Crystal, Case, Method, Remark, "log10(k_reverse [s⁻¹]) at 125 °C, incl. ZPE", "log10(k_reverse [s⁻¹]) at 400 °C, incl. ZPE"
host-network oxygen near the interface of a-InGaZn4O7 covered by a-Al2O3, "6.4 Å into the amorphous InGaZn4O7 from interface 1, total charge +1, reaction: O-H → H on another O, sought towards the channel's middle", HISS + transition-state theory with a kT/h prefactor, one path at one site in one model; the products have a lower arrangement; not checked against measurements, 9.7, 11.2
a Si dangling bond (backed by two Si and one O) near the interface of Al2O3 on Si(001), "0.6 Å into the Si from interface 2, the lower (001) face of Si against Al2O3, total charge +1, reaction: Si-H → bare Si + H in a nearby bond", HSE06 + transition-state theory with a kT/h prefactor, one path at one site in one model; this method missed its lab check, 6.1, 9.1
interface between SiO2 and Si(001), "Si dangling bond (backed by three Si, a model of the Pb1 centre) near the interface, 0.6 Å into the Si from interface 2, total charge 0, reaction: Si-H + NH3 → Si-NH2 + H2", r²SCAN + transition-state theory with a kT/h prefactor, "one path at one site in one model; an end point may not be fully relaxed; more than one step, with one saddle converged; not checked against measurements", -6.6, 1.6
a Ge dangling bond (backed by three Ge) near the interface of Al2O3 on Ge(001), "0.7 Å into the Ge from interface 1, the upper (001) face of Ge against Al2O3, total charge +1, reaction: Ge-H + H on an anion → bare Ge + H2", HISS + transition-state theory with a kT/h prefactor, "one path at one site in one model; the atom ends bonded to another, not bare; an end point may not be fully relaxed; not checked against measurements", -6.3, 1.8
N dangling bond (backed by two Si) near the interface of Si3N4 on the polar faces of GaN, "3.3 Å into the amorphous Si3N4 from interface 2, the N face, (000-1), of GaN against Si3N4, total charge 0, reaction: N-H → bare N + H on a nearby anion", HISS + transition-state theory with a kT/h prefactor, one path at one site in one model; not checked against measurements, 7.9, 10.2
a Si dangling bond (backed by two Si and one O) near the interface of HfSiO4 on Si(001), "0.6 Å into the Si from interface 2, the lower (001) face of Si against HfSiO4, total charge 0, reaction: Si-H → bare Si + H in a nearby bond", HSE06 + transition-state theory with a kT/h prefactor, one path at one site in one model; the products have a lower arrangement; this method missed its lab check, 7.0, 9.6
•C≡Si3 defect near the interface of SiO2 on polar-face 4H-SiC in model 4, "0.8 Å into the 4H-SiC from interface 2, the C face, (000-1), of 4H-SiC against SiO2, total charge 0, reaction: C• + H2 → C-H + H", LC-ωPBE + transition-state theory with a kT/h prefactor, one path at one site in one model; the products have a lower arrangement; the same calculation in HSE06 missed its lab check, 6.1, 9.1
"an As dangling bond (backed by one As, one Ga and one In) near the interface of Al2O3 on As-terminated In0.5Ga0.5As(001)", "1.4 Å into the In0.5Ga0.5As from interface 2, the lower As-terminated (001) face of In0.5Ga0.5As against Al2O3, total charge 0, reaction: among the atoms of As• + HF, a step that breaks As-H and forms As-H", HISS + transition-state theory with a kT/h prefactor, "one path at one site in one model; a more direct path may be much lower; the dangling bond's spin starts on another atom; more than one step, with one saddle converged; the products have a lower arrangement; not checked against measurements", -16.9, -4.5
host-network oxygen near the interface of a-InGaZnO4 covered by a-Al2O3, "2.5 Å into the amorphous InGaZnO4 from interface 2, total charge +1, reaction: O-H → H on another O, sought towards the channel's middle", HSE06 + transition-state theory with a kT/h prefactor, one path at one site in one model; not checked against measurements, 7.3, 9.8
a regular O atom near the interface of amorphous HfO2 on amorphous InGaZn4O7, "2.0 Å into the amorphous InGaZn4O7 from interface 2, total charge +1, reaction: O-H → H on another O, sought towards the channel's middle", HISS + transition-state theory with a kT/h prefactor, one path at one site in one model; not checked against measurements, -1.0, 4.9
an O vacancy near the interface of amorphous HfO2 on amorphous In2O3, "0.6 Å into the amorphous In2O3 from interface 1, total charge +1, reaction: H in the O vacancy → the vacancy + H on a nearby anion", r²SCAN + transition-state theory with a kT/h prefactor, one path at one site in one model; the products have a lower arrangement; not checked against measurements, 0.5, 5.8
oxygen vacancy (V_O) close to the interface between amorphous HfO2 and amorphous SiO2, "1.2 Å into the amorphous HfO2 from interface 1, total charge 0, reaction: the O vacancy + H2 → 2 H on its cations", r²SCAN + transition-state theory with a kT/h prefactor, one path at one site in one model; the H2 is bound to the site; not checked against measurements, -10.4, -0.7
oxygen vacancy (V_O) close to the interface between amorphous Al2O3 and amorphous In3GaZn2O8, "1.3 Å into the amorphous Al2O3 from interface 1, total charge +2, reaction: H in the O vacancy + H on a nearby anion → the vacancy + H2", r²SCAN + transition-state theory with a kT/h prefactor, one path at one site in one model; an end point may not be fully relaxed; may include a change elsewhere in the stack; not checked against measurements, 8.3, 10.4
an O vacancy near the interface of amorphous Al2O3 on amorphous InGa3Zn2O8, "1.2 Å into the amorphous Al2O3 from interface 1, total charge 0, reaction: the O vacancy + H2 → 2 H on its cations", RPBE + transition-state theory with a kT/h prefactor, one path at one site in one model; the products have a lower arrangement; not checked against measurements, 4.9, 8.4
an S vacancy near the interface of amorphous HfO2 on monolayer MoS2, "1.5 Å into the monolayer MoS2 from interface 1, total charge +1, reaction: H in the S vacancy → the vacancy + H on a nearby anion", HSE06+D3(BJ) + transition-state theory with a kT/h prefactor, one path at one site in one model; the products have a lower arrangement; not checked against measurements, -21.7, -7.3
two-Si-backed N dangling-bond trap near the Si3N4-on-Si(001) interface, "3.1 Å into the amorphous Si3N4 from interface 1, total charge 0, reaction: N• + H2 → N-H + H", r²SCAN+rVV10 + transition-state theory with a kT/h prefactor, one path at one site in one model; the products have a lower arrangement; not checked against measurements, 7.4, 9.9